Calculations on Cu_Si in diamond cubic Si (Fd-3m, No. 227) (most stable geometry for each charge state) with HSE06 hybrid DFT (remark: the spin is unsure) yield a transition level above valence band (-1/-2) of 0.97 eV, a pressure coefficient of the transition level's height above the valence band (-1/-2) of 5 meV/GPa and a pressure coefficient of the transition level's depth below the conduction band (-1/-2) of -23 meV/GPa. Experimentally, Si (Fd-3m) has a defect level below the conduction band of 0.167 eV (for Cu, substitutional, double acceptor (-/2-), DLTS activation energy).
Calculations on Ru on Al's site in wurtzite AlN (P63mc) (net spin 0 μB at charge +1 and 1 μB at charge 0) with DD-r2SCAN yield a transition level above valence band (+1/0) of 3.14 eV and a transition level below conduction band (+1/0) of 3.50 eV.
Calculations on Au_Ga in InGaZnO4 (P2/m, No. 10) (ordered cations, spin moment of 1 μB in the +1 charge state and 0 μB in the 0 charge state) with HSE06 hybrid DFT yield a transition level above valence band (+1/0) of 0.69 eV and a transition level below conduction band (+1/0) of 2.33 eV.
Calculations on As_Zr in monoclinic ZrO2 (P21/c, No. 14) with G₀W₀@r2SCAN + r2SCAN relaxation energies (remark: the host's gap may be too narrow; not converged with the cell's size; not checked against measurements) yield a transition level above valence band (+1/-1) of 2.36 eV.
Calculations on Pd on Hf's site in HfO2 (Pca21) with G₀W₀@r2SCAN + r2SCAN relaxation energies (remark: less sure for a partly filled d or f shell; the host's gap may be too narrow; not converged with the cell's size; not checked against measurements) yield a transition level above valence band (0/-1) of 2.10 eV and a transition level above valence band (-3/-4) of 4.43 eV.
With DD-RSH-CAM, we obtain for Cr_Hf in ordered Hf0.5Zr0.5O2 (P21, No. 4) (ordered phase of the alloy) (remark: less sure for a partly filled d or f shell; a charge may not be stable; this method missed its lab check) a transition level above valence band (+1/0) of 1.58 eV, a transition level below conduction band (+1/0) of 5.16 eV, a transition level above valence band (0/-1) of 1.64 eV and a transition level below conduction band (0/-1) of 5.11 eV.
With r2SCAN with HSE06 band edges, we obtain for Co_i in 3C-SiC (remark: a lower state may be missing; less sure for a partly filled d or f shell; a charge may not be stable; an unsure finite-size correction) a transition level above valence band (+3/+2) of 0.18 eV and a transition level below conduction band (+3/+2) of 2.05 eV.
With HSE06 hybrid DFT, we obtain for isolated cobalt adatom on an unsupported 2H-MoTe2 monolayer (remark: the defect holds the carrier little better than the perfect sheet does; the same atoms are lower as another defect; a charge is only barely stable; such values missed their lab check) a transition level above valence band (0/-1) of 1.47 eV, a transition level below conduction band (0/-1) of 0.10 eV and a transition level relative to the vacuum level (0/-1) of -3.75 eV.
Calculations on interstitial B in 2H-WSe2 (P63/mmc) with r2SCAN+rVV10 with HSE06 band edges (remark: a lower state may be missing; a charge may not be stable) yield a transition level above valence band (+1/0) of 0.59 eV, a transition level below conduction band (+1/0) of 0.91 eV, a transition level above valence band (0/-1) of 0.82 eV and a transition level below conduction band (0/-1) of 0.68 eV.
Calculations on Co adsorbed on free-standing single-layer h-BN with dielectric-dependent range-separated hybrid r2SCAN (remark: such values missed their lab check) yield a transition level above valence band (+1/0) of 3.06 eV, a transition level relative to the vacuum level (+1/0) of -4.78 eV, a transition level above valence band (0/-1) of 6.29 eV and a transition level relative to the vacuum level (0/-1) of -1.56 eV.
Calculations on Si_i in zinc blende GaP with DD-RSH-CAM (remark: a lower state may be missing; the guest may have taken a host atom's site; a charge may not be stable; this method missed its lab check) yield a transition level above valence band (0/-1) of 1.76 eV, a transition level below conduction band (0/-1) of 0.55 eV, a transition level above valence band (-1/-2) of 1.81 eV and a transition level below conduction band (-1/-2) of 0.50 eV.
Calculations on Re on Si's site in zinc-blende GeSi (F-43m) with HSE06 hybrid DFT (remark: spin-orbit coupling matters here, and is left out; less sure for a partly filled d or f shell) yield a transition level above valence band (0/-1) of 0.41 eV and a transition level below conduction band (0/-1) of 0.68 eV.
Calculations on the N_i-B_Ga complex in wurtzite GaN (most stable geometry for each charge state) with HSE06 hybrid DFT (remark: not checked against measurements) yield a transition level above valence band (0/-1) of 2.48 eV, a pressure coefficient of the transition level's height above the valence band (0/-1) of 3 meV/GPa and a pressure coefficient of the transition level's depth below the conduction band (0/-1) of 35 meV/GPa.
Calculations on B_O in hexagonal La2O3 (lattice site of multiplicity 1 and Wyckoff letter a, bonded to 6 La and 6 O, bond lengths averaging 2.94 Å) with DD-RSH-CAM (remark: r2SCAN misplaces the host's 4f levels; the host's gap may be too wide) yield a transition level above valence band (+3/+1) of 4.33 eV, a transition level below conduction band (+3/+1) of 1.95 eV, a transition level above valence band (+1/-1) of 4.54 eV, a transition level below conduction band (+1/-1) of 1.74 eV, a transition level above valence band (-1/-2) of 4.93 eV and a transition level below conduction band (-1/-2) of 1.35 eV.
With r2SCAN+rVV10 with spin–orbit coupling, we obtain for Ti-for-S substitution in a freestanding 1T-phase SnS2 monolayer (remark: the same atoms are lower as another defect; such values missed their lab check) a transition level above valence band (+1/0) of 1.23 eV, a transition level below conduction band (+1/0) of 0.72 eV, a transition level relative to the vacuum level (+1/0) of -5.88 eV, a transition level above valence band (0/-1) of 1.83 eV, a transition level below conduction band (0/-1) of 0.12 eV and a transition level relative to the vacuum level (0/-1) of -5.28 eV.
With dielectric-dependent range-separated hybrid r2SCAN, we obtain for Sb_Ge substitutional impurity in free-standing monolayer GeS with a puckered honeycomb lattice (remark: such values missed their lab check) a transition level above valence band (+1/0) of 1.83 eV, a transition level below conduction band (+1/0) of 1.63 eV, a transition level relative to the vacuum level (+1/0) of -4.31 eV, a transition level above valence band (0/-1) of 2.22 eV, a transition level below conduction band (0/-1) of 1.24 eV and a transition level relative to the vacuum level (0/-1) of -3.92 eV.
With DD-RSH-CAM, we obtain for Sn_S in rhombohedral MoS2 (lattice site of multiplicity 3 and Wyckoff letter a, bonded to 3 Mo, bond lengths averaging 2.40 Å) (remark: a charge may not be stable) a transition level above valence band (+1/0) of 0.00 eV and a transition level below conduction band (+1/0) of 1.38 eV.
With HSE06 hybrid DFT, we obtain for the As_C-Al_C complex in cubic diamond (C) (most stable geometry for each charge state) (remark: the pair may not be bound) a transition level above valence band (+2/+1) of 0.52 eV, a pressure coefficient of the transition level's height above the valence band (+2/+1) of 8 meV/GPa and a pressure coefficient of the transition level's depth below the conduction band (+2/+1) of -3 meV/GPa.
Calculations on Nb on W's site in free-standing monolayer WS2 (2H) under 4% biaxial tension with rev-vdW-DF2 (remark: such values missed their lab check) yield a transition level above valence band (0/-1) of 0.46 eV, a transition level below conduction band (0/-1) of 0.54 eV and a transition level relative to the vacuum level (0/-1) of -5.28 eV.
Calculations on interstitial Ar in beta-Ga2O3 (C2/m) with DD-RSH-CAM (remark: the carriers may be the host's own; a lower state may be missing; the guest may have taken a host atom's site; the host's gap may be too wide; this method missed its lab check) yield a transition level above valence band (+2/0) of 3.35 eV and a transition level below conduction band (+2/0) of 2.39 eV.
With G₀W₀@r2SCAN + r2SCAN+rVV10 relaxation energies, we obtain for Cl_i in ordered InAs0.25P0.75 (P-43m, No. 215) (ordered phase of the alloy) (remark: a lower state may be missing; not converged with the cell's size; not checked against measurements) a transition level above valence band (+1/-1) of 0.91 eV.
With DD-RSH-CAM, we obtain for Mo on In's site in InAl7N8 (Cm) (an ordered alloy) (remark: less sure for a partly filled d or f shell) a transition level above valence band (+3/+2) of 1.41 eV, a transition level below conduction band (+3/+2) of 3.82 eV, a transition level above valence band (+2/+1) of 1.97 eV, a transition level below conduction band (+2/+1) of 3.25 eV, a transition level above valence band (+1/0) of 4.17 eV and a transition level below conduction band (+1/0) of 1.06 eV.
With r2SCAN+rVV10 with spin–orbit coupling, we obtain for Se on W's site in free-standing monolayer WSSe (Janus 2H) (remark: such values missed their lab check) a transition level above valence band (+1/0) of -0.09 eV, a transition level below conduction band (+1/0) of 1.67 eV, a transition level relative to the vacuum level (+1/0) of -5.51 eV, a transition level above valence band (0/-1) of 1.08 eV, a transition level below conduction band (0/-1) of 0.50 eV and a transition level relative to the vacuum level (0/-1) of -4.35 eV.
Calculations on Cd_Si in alpha-quartz SiO2 (μ_tot(q = +1) = 1 μB, μ_tot(q = 0) = 0 μB) with r2SCAN meta-GGA (remark: it has rearranged away from the named sites; the same atoms are lower as another defect; this method missed its lab check) yield a transition level above valence band (+1/0) of 0.63 eV and a transition level below conduction band (+1/0) of 5.97 eV.
Calculations on Ta_i in alpha-AlF3 with r2SCAN with HSE06 band edges (remark: a lower state may be missing; spin-orbit coupling matters here, and is left out; less sure for a partly filled d or f shell; an unsure finite-size correction; the host's gap may be too narrow) yield a transition level above valence band (+2/+1) of 6.12 eV and a transition level below conduction band (+2/+1) of 4.39 eV.
With r2SCAN meta-GGA, we obtain for V_Si in zircon-type HfSiO4 (μ_tot(q = -2) = 2 μB, μ_tot(q = -3) = 1 μB) (remark: one charge is never the lowest (negative U); the spin is unsure; this method missed its lab check) a transition level above valence band (-2/-3) of 1.91 eV and a transition level below conduction band (-2/-3) of 4.08 eV.
Calculations on La_B in zinc blende BP (F-43m, No. 216) with r2SCAN with HSE06 band edges (remark: not converged with the cell's size; less sure for a partly filled d or f shell) yield a transition level above valence band (+1/0) of 0.65 eV and a transition level below conduction band (+1/0) of 1.31 eV.
Calculations on the N_O-C_Al complex in α-Al2O3 (R-3c, No. 167) (most stable geometry for each charge state) with HSE06 hybrid DFT (remark: not checked against measurements) yield a transition level above valence band (0/-2) of 5.42 eV, a pressure coefficient of the transition level's height above the valence band (0/-2) of 31 meV/GPa and a pressure coefficient of the transition level's depth below the conduction band (0/-2) of 20 meV/GPa.
Calculations on vanadium on the titanium site in rutile (TiO2) with G₀W₀@r2SCAN + r2SCAN relaxation energies (remark: less sure for a partly filled d or f shell; the host's gap is unsure; not converged with the cell's size; not checked against measurements) yield a transition level above valence band (+1/0) of 1.68 eV.
With HSE06 hybrid DFT, we obtain for Ni_i in LiNbO3-type LiTaO3 (remark: a lower state may be missing; less sure for a partly filled d or f shell; a charge may not be stable; the host's gap is unsure; this method missed its lab check) a transition level above valence band (+1/0) of 4.67 eV and a transition level below conduction band (+1/0) of 0.81 eV.
With r2SCAN meta-GGA, we obtain for Zr_Y in cubic Y2O3 (most stable geometry for each charge state) (remark: its two charges lie on unlike sites or axes; not checked against measurements) a transition level above valence band (+1/0) of 4.32 eV, a pressure coefficient of the transition level's height above the valence band (+1/0) of 15 meV/GPa and a pressure coefficient of the transition level's depth below the conduction band (+1/0) of 12 meV/GPa.
Calculations on an Cu atom dissolved interstitially in amorphous HfSiO4 (lowest-energy site per supercell, averaged over supercells) with r2SCAN meta-GGA (remark: not checked against measurements; a learned potential made the glass; a charge between them is left out, as it didn't stay on the guest) yield a transition level above valence band (+1/-1) of 3.63 eV.